Calculated properties

With HSE06 ΔSCF, we obtain for a Zn atom (bonded to 1 H at 1.63 Å and 3 O at 1.97 to 2.03 Å; bonded to the added H; 5.9 Å into the amorphous InGaZnO4 from the interface) at an O vacancy with added 2 H (charge +2; 6.8 Å into the amorphous InGaZnO4 from the interface) in a stack of amorphous Al2O3/amorphous InGaZnO4 heterostructure (remark: atoms' shifts narrowly missed their lab check; one small model of the interface; includes a wider rearrangement of the stack; atoms move off their sites) a Zn 2p core-level shift (CLS) referenced to the same atom in the defect-free cell of 0.44 eV.
Calculations on Au on Zn's site in zinc-blende ZnS in F-43m (charge -1, atom: Zn with 4 S at 2.28 to 2.35 Å, 3.8 Å from the defect) with PBEsol ΔSCF on r2SCAN geometries (remark: such values missed their lab check, which had only other elements) yield a Zn 2p core-level binding energy shift from the defect-free crystal of -0.47 eV.
Calculations on a Zn atom (neighbours O at 1.97, 1.99 and 2.08 Å; H at 1.60 Å; nearest metal Zn at 2.88 Å; 1.6 Å from the defect) at an O vacancy holding one H (charge -1; as H on metal; the missing O was bonded to 1 In and 2 Zn; nearest metals Zn at 1.7 Å, Zn at 1.9 Å, In at 2.3 Å, Ga at 3.3 Å and Ga at 3.7 Å) in amorphous 1:2:1 indium-gallium-zinc oxide with r2SCAN ΔSCF (remark: not checked against measurements; a learned potential made the glass; metals trap two of the electrons, and in HSE06 such forms are almost never as stable as charge +1; without the cell's charged background, about 0.2 eV higher per unit of positive charge) yield a Zn 2p binding energy relative to the average for zinc in the defect-free film of 0.38 eV.
Calculations on a Zn atom (neighbours O at 1.86, 1.99, 2.13 and 2.20 Å; nearest metal Ga at 2.91 Å; 2.14 Å from the defect) at an O vacancy (charge +2; the missing O was bonded to 2 Ga and 1 Zn; nearest metals Zn at 2.1 Å, Ga at 2.4 Å, Zn at 2.9 Å, Ga at 2.9 Å and In at 3.1 Å) in amorphous form of InGaZnO4 with LAK ΔSCF on r2SCAN geometries (remark: not checked against measurements; a learned potential made the glass; without the cell's charged background, about 0.2 eV higher per unit of positive charge) yield a Zn 2p binding energy relative to the average for zinc in the defect-free film of 0.44 eV.
With r2SCAN ΔSCF, we obtain for a metal with a share of the trapped electrons at an O vacancy holding one H (charge -1; with two electrons trapped on metals) in amorphous Ga-Zn oxide (Ga:Zn = 1:2) (remark: not checked against measurements; a learned potential made the glass; without the cell's charged background, about 0.2 eV higher per unit of positive charge; some sites may ionize in a larger cell; some sites include a lasting rearrangement of the glass; most sites are probably less stable than at charge +1) a mean Zn 2p core-level binding-energy shift over the 3 sites bonded to 2 O (relative to the Zn mean in the defect-free film) of 0.17 eV and a mean Zn 2p core-level binding-energy shift over the 21 sites bonded to 3 O (relative to the Zn mean in the defect-free film) of -0.14 eV.
Calculations on a Zn atom (with a share of the trapped electrons; neighbours O at 1.99, 2.02 and 2.26 Å; nearest metal Ga at 2.41 Å; 2.09 Å from the defect) at an O vacancy (charge 0; the missing O was bonded to 2 Ga and 2 Zn; nearest metals Zn at 2.1 Å, Ga at 2.2 Å, Ga at 2.2 Å, Zn at 2.3 Å and Ga at 3.5 Å) in amorphous Ga-Zn oxide (Ga:Zn = 2:1) with HSE06 ΔSCF on r2SCAN geometries (remark: not checked against measurements; a learned potential made the glass) yield a Zn 2p binding energy relative to the average for zinc in the defect-free film of -0.02 eV.
Calculations on a Zn atom (bonded to 3 O at 1.91 to 1.97 Å and 1 F at 2.07 Å; bonded to the added F; 1.5 Å into the amorphous InGaZn4O7 from the interface) at an O vacancy with added F (charge +1; 0.3 Å into the amorphous Al2O3 from the interface) in a stack of amorphous Al2O3/amorphous InGaZn4O7 heterostructure with r2SCAN ΔSCF on HSE06 geometries (remark: atoms' shifts narrowly missed their lab check; one small model of the interface) yield a Zn 2p CLS vs. mean BE inside defect-free a-InGaZn4O7 of 0.75 eV.
Calculations on a Zn atom (with a share of the trapped electrons; neighbours O at 1.99, 2.00 and 2.19 Å; nearest metal Ga at 2.44 Å; 1.75 Å from the defect) at an O vacancy (charge 0; the missing O was bonded to 1 Ga and 3 Zn; nearest metals Ga at 1.6 Å, Zn at 1.7 Å, Zn at 2.6 Å, Zn at 2.8 Å and Ga at 3.2 Å) in amorphous Ga-Zn-O with Ga:Zn = 1:5 with HSE06 ΔSCF on r2SCAN geometries (remark: not checked against measurements; a learned potential made the glass) yield a Zn 2p binding energy relative to the average for zinc in the defect-free film of 0.04 eV.
Calculations on a Zn atom (with a share of the trapped electrons; neighbours O at 1.94, 2.04 and 2.21 Å; nearest metal Ga at 2.51 Å; 1.56 Å from the defect) at an O vacancy (charge 0; the missing O was bonded to 1 Ga and 3 Zn; nearest metals Zn at 1.6 Å, Ga at 1.7 Å, Zn at 2.3 Å, Zn at 2.5 Å and In at 3.2 Å) in amorphous 3:2:1 indium-gallium-zinc oxide with LAK ΔSCF on r2SCAN geometries (remark: not checked against measurements; a learned potential made the glass) yield a Zn 2p binding energy relative to the average for zinc in the defect-free film of -0.23 eV.
With r2SCAN ΔSCF, we obtain for a Zn atom (neighbours O at 1.90, 1.91, 2.02 and 2.04 Å; nearest metal Zn at 2.86 Å; 2.56 Å from the defect) at interstitial H (charge +1; as a hydroxyl; nearest metals Zn at 2.3 Å, Zn at 2.4 Å, Zn at 2.6 Å, In at 2.8 Å and Zn at 3.0 Å) in amorphous 5:1:3 indium-gallium-zinc oxide (remark: not checked against measurements; a learned potential made the glass; without the cell's charged background, about 0.2 eV higher per unit of positive charge) a Zn 2p binding energy relative to the average for zinc in the defect-free film of 0.24 eV.
Calculations on a Zn atom (neighbours O at 1.95, 1.98, 2.00 and 2.07 Å; nearest metal Zn at 2.68 Å; 2.52 Å from the defect) at interstitial H (charge +1; as a hydroxyl; nearest metals Zn at 2.5 Å, Zn at 2.6 Å, Zn at 2.6 Å, In at 2.6 Å and In at 2.8 Å) in amorphous In-Zn-O with In:Zn = 1:1 with HSE06 ΔSCF on r2SCAN geometries (remark: not checked against measurements; a learned potential made the glass; without the cell's charged background, about 0.2 eV higher per unit of positive charge) yield a Zn 2p binding energy relative to the average for zinc in the defect-free film of 0.49 eV.
Calculations on a Zn atom (neighbours O at 1.84, 1.84 and 1.89 Å; nearest metal Zn at 2.90 Å; 2.14 Å from the defect) at an O vacancy (charge +2; the missing O was bonded to 2 In and 2 Zn; nearest metals Zn at 2.1 Å, Zn at 2.5 Å, In at 2.5 Å, Zn at 2.9 Å and In at 2.9 Å) in amorphous In-Zn-O with In:Zn = 1:3 with r2SCAN ΔSCF (remark: not checked against measurements; a learned potential made the glass; includes a lasting rearrangement of the glass; without the cell's charged background, about 0.2 eV higher per unit of positive charge) yield a Zn 2p binding energy relative to the average for zinc in the defect-free film of 0.67 eV.
Calculations on a Zn atom (neighbours O at 1.95, 2.02, 2.03 and 2.04 Å; nearest metal Zn at 3.08 Å; 2.2 Å from the defect) at an O vacancy (charge +2; the missing O was bonded to 2 In and 1 Zn; nearest metals Zn at 2.2 Å, In at 2.6 Å, In at 2.6 Å, Zn at 2.9 Å and In at 3.1 Å) in amorphous 3:1:2 indium-gallium-zinc oxide with LAK ΔSCF on r2SCAN geometries (remark: not checked against measurements; a learned potential made the glass; without the cell's charged background, about 0.2 eV higher per unit of positive charge) yield a Zn 2p binding energy relative to the average for zinc in the defect-free film of 0.62 eV.
With r2SCAN ΔSCF, we obtain for a Se antisite on the Zn site (Se(Zn)) in zinc-blende ZnSe (charge +2, atom: Zn with 4 Se at 2.43 to 2.55 Å, 4.1 Å from the defect) (remark: such values missed their lab check, which had only other elements) a Zn 2p core-level binding energy shift from the defect-free crystal of 0.71 eV, an initial-state component of the zinc 2p XPS chemical shift, referenced to the defect-free host of 0.77 eV and a final-state relaxation contribution to the Zn 2p BE shift from the perfect-lattice value of -0.06 eV.
Calculations on a Zn atom (bonded to 4 O at 1.88 to 2.02 Å; 1.5 Å from the defect's centre; 2.3 Å into the amorphous In3GaZn2O8 from the interface) at an In vacancy with added H (charge -2; 2.3 Å into the amorphous In3GaZn2O8 from the interface) in a stack of amorphous Al2O3 on amorphous In3GaZn2O8 with HSE06 ΔSCF (remark: atoms' shifts narrowly missed their lab check; one small model of the interface; includes a wider rearrangement of the stack; atoms move off their sites) yield a Zn 2p CLS vs. mean BE inside defect-free a-In3GaZn2O8 of -0.53 eV.
With LAK ΔSCF on r2SCAN geometries, we obtain for a Zn atom (neighbours O at 1.95, 2.01 and 2.02 Å; H at 1.68 Å; nearest metal Zn at 2.67 Å; 1.68 Å from the defect) at interstitial H (charge -1; as H on metal; nearest metals Zn at 1.7 Å, Zn at 1.9 Å, Zn at 2.5 Å, Zn at 2.8 Å and Zn at 3.1 Å) in amorphous In-Ga-Zn oxide (In:Ga:Zn = 2:1:3) (remark: not checked against measurements; a learned potential made the glass; usually not the lowest form at this charge; includes a lasting rearrangement of the glass; without the cell's charged background, about 0.2 eV higher per unit of positive charge) a Zn 2p binding energy relative to the average for zinc in the defect-free film of 0.03 eV.
With r2SCAN ΔSCF, we obtain for a Zn atom (neighbours O at 1.89, 1.91 and 1.94 Å; nearest metal Zn at 2.71 Å; 1.85 Å from the defect) at an O vacancy (charge +2; the missing O was bonded to 4 Zn; nearest metals Zn at 1.9 Å, Zn at 1.9 Å, Zn at 2.1 Å, Zn at 2.3 Å and Zn at 3.4 Å) in amorphous In-Zn-O with In:Zn = 1:5 (remark: not checked against measurements; a learned potential made the glass; includes a lasting rearrangement of the glass; without the cell's charged background, about 0.2 eV higher per unit of positive charge) a Zn 2p binding energy relative to the average for zinc in the defect-free film of 0.80 eV.